Simulation summary

wurtzite AlN [P63mc], Y on Al's site next to Y on Al's site, charge -1, spin 1/2, about Cs symmetry, nucleus: Al with 4 N at 1.82 to 1.91 Å, 3.13 Å from the atom with the most spin, mean of 2 alike | DD-PBE0 on HSE06 geometries | e²qQ/h of ²⁷Al 4.74 MHz | Voronoi atomic spin population ρ 0.007 electrons
pre-reactive complex for the protonolysis reaction Ta(CH3)2(NH2)Cl2 + NH3 → Ta(CH3)(NH2)2Cl2 + CH4 in the gas phase, spin singlet | PW6B95-D3(BJ)//ωB97X-D3(BJ) (remark: not checked against measurements) | enthalpy change from the free reactants at 298 K -61.5 kJ mol⁻¹
Ru (ruthenium) [P63/mmc, #194], ordered alloy with Hf substituting for 1 of 16 Ru atoms, modeled as electrically neutral Ru15Hf in a P-6m2 cell | GGA-PBEsol | lattice constant a_avg expressed for the parent unit cell 2.710 angstrom | mean cell parameter c, normalised to the host cell 4.304 angstrom
hydroxylated m-HfO2(-111) with 2.3 terminal and 2.3 bridging OH groups per nm², reaction O-H* + O-Sn(NMe2)3* → (O)2Sn(NMe2)2* + HNMe2 (later ligand exchange; following O-H* + Sn(NMe2)4 → O-Sn(NMe2)3* + HNMe2; the grafted Sn is bonded to two O of the surface), A = 1.31 nm² per surface cell | r2SCAN+rVV10 | transition-state interatomic distance of the H–N bond made in the reaction 1.36 angstrom | d(O–H) at the TS (bond cleaved) 1.18 angstrom | d(Sn–N) at the TS (bond cleaved) 2.29 angstrom | lower bound on the imaginary frequency of the transition state 821 cm⁻¹
Al(acac)(CH3)2(ads) → Al(CH3)2(ads) + acac(ads) on Ni2Al3(10-11) with Al termination, acac: acetylacetonate | harmonic transition-state theory on r2SCAN+rVV10//rev-vdW-DF2 (remark: the same calculation in rev-vdW-DF2 missed its lab check on barriers; DFT didn't follow the whole path) | log₁₀ of the forward rate constant k_f (s⁻¹) at 200 °C 0.1 | log₁₀ of the forward rate constant k_f (s⁻¹) at 300 °C 2.6 | log₁₀ of the forward rate constant k_f (s⁻¹) at 400 °C 4.4 | log₁₀(k_−1/s⁻¹), reverse step, per site with θ = 1 for each reacting adsorbate, T = 300 °C 6.6 | log10 of the reaction probability per incident gas molecule at 300 °C 0.0
monoclinic zirconia [P21/c, #14], Cl–Ge complex (Cl_O–Ge_Zr), ground-state structure at each charge state q | HSE (remark: not checked against measurements) | relaxation volume ΔV_rel of the -1 charge state, Fermi energy at the valence band edge 11.2 Å³ | ΔV_rel (q = -1, E_F = E_C) 11.8 Å³ | ∂E^f/∂ε_biax, (001) plane, tensile ε > 0, q = -1, E_F = VBM -288 meV/% | linear coefficient of E_f(ε) for uniaxial stress in the [100] direction, ε > 0 in tension, charge state -1, ε_F at the VBM -63 meV/%
amorphous In-Ga-Zn oxide (In:Ga:Zn = 1:3:6), Ga atom (bonded to 4 O; 3.34 Å from the defect) at an O vacancy (charge 0; the missing O was bonded to 1 Ga and 3 Zn; nearest metals Zn at 1.4 Å, Ga at 1.6 Å, Zn at 2.4 Å, Zn at 2.6 Å and Zn at 3.3 Å) | r²SCAN (remark: not checked against measurements; a learned potential made the glass; includes a lasting rearrangement of the glass; with the core hole its sign may differ) | Ga 1s binding energy shift without final-state effects, relative to the Ga average in the defect-free film -0.27 eV | ΔE_B(Ga 1s, initial state) with respect to the same site in the defect-free cell -0.31 eV
Y on Ta's site in amorphous Ta50C25N25, mean over sites | r²SCAN (remark: not checked against measurements; a learned potential made the glass; only 1 site gave a value; sites were chosen for an easy hop of the host's atom) | E_bind to an adjacent Ta vacancy (> 0 for attraction) 0.41 eV | jump barrier into an adjacent tantalum vacancy 1.04 eV | activation energy of the vacancy hop relative to that of Ta itself (difference in barriers minus vacancy binding) -1.12 eV
the gas-phase silylation WBr5 + SiHCl3 → W(SiCl3)Br4 + HBr | transition-state theory with Eckart tunneling on ωB97M-V//ωB97X-D3(BJ) (remark: not checked against measurements; strong spin-orbit coupling is left out) | common logarithm of the high-pressure limiting rate coefficient in cm³ molecule⁻¹ s⁻¹ at 100 °C -33.5 | common logarithm of the high-pressure limiting rate coefficient in cm³ molecule⁻¹ s⁻¹ at 200 °C -29.7 | common logarithm of the high-pressure limiting rate coefficient in cm³ molecule⁻¹ s⁻¹ at 300 °C -27.2 | common logarithm of the high-pressure limiting rate coefficient in cm³ molecule⁻¹ s⁻¹ at 400 °C -25.4
SiGe (F-43m) at a substitutional Tl doping level of 3.7×10²⁰ cm⁻³ (Si-site dopant fraction x = 1.56%), neutral dopants arranged periodically in an ordered alloy, fixed undoped r2SCAN cell, without spin-orbit interaction | TASK on r2SCAN geometries (remark: not checked against measurements) | doped-to-undoped band velocity ratio at the Fermi surface, corrected for supercell band folding 0.89 | unfolded-band spectral weight at k_F 72 % | Tl contribution to the band at the Fermi level 6.9 % | wavefunction weight of the undoped band on the replaced atom at k_F 0.6 %
α-calcium fluoride, Re-on-Ca substitution | DD-RSH-CAM (remark: a charge may not be stable; a further charge may be stable) | lowest stable defect charge state -5 e
a-SiO2 (4.1 OH/nm²), band of the rock of CH3 bonded to Si (mixed with the motion of the slab's own bonds; the 3rd highest in wavenumber of 3 such; one mode per cell) at the reacting site after the step O-H* + SiMe3Cl → O-SiMe3* + HCl, in-plane cell area of 1.5 nm² | GGA-PBEsol (remark: such values missed their lab check in r2SCAN+rVV10; one small patch, and a learned potential made the glass; the product may have lower forms; less sure, as it couples to atoms that were held) | harmonic wavenumber 625 cm⁻¹
reaction Pt(MeCp)(CH3)3(g) + 9 N2H4(g) → Pt(s) + 9 HCN(g) + 8 H2(g) + 9 NH3(g) | rev-vdW-DF2 (remark: this method missed its lab check, putting depositions too far uphill) | ΔE_elec of reaction 2.04 eV | Gibbs free energy change at 200 °C for gaseous reactants and products each at 1 bar -11.29 eV | Gibbs free energy change at 300 °C for gaseous reactants and products each at 1 bar -13.52 eV | Gibbs free energy change at 400 °C for gaseous reactants and products each at 1 bar -15.78 eV
NH2 adsorbed on Si/Ti-terminated Ti5Si3(0001), in-plane cell area 1.44 nm² | optB88-vdW//rev-vdW-DF2 (remark: not checked against measurements; the surface itself rearranges; at best metastable in rev-vdW-DF2; the program warned about an electronic state) | ΔE_f per adsorbate at 13.9 nm^-2 vs. NH3(g) and H2(g), mean -0.35 eV
a-GaZnO (Ga:Zn = 2:1), O atom (bonded to 3 Ga; 2.88 Å from the defect) at an O vacancy holding one H (charge +1; as H on metal; the missing O was bonded to 2 Ga and 1 Zn; nearest metals Ga at 2.1 Å, Zn at 2.4 Å, Ga at 2.5 Å, Ga at 2.6 Å and Zn at 3.2 Å) | HSE06 on r2SCAN geometries (remark: such values missed their lab check; a learned potential made the glass) | ¹⁷O quadrupole coupling constant (C_Q) 4.69 MHz
TiSi2 (titanium disilicide) [Fddd, #70], random distribution of W on the Ti sublattice, c = 2.9/100 per lattice site, or 9% relative to Ti sites only | GGA-PBEsol | D_calc 4.67 g/cc | ΔV/V_0 vs. the defect-free crystal with equal site count (uncertainty ≥ 0.5 percentage points) -0.4 %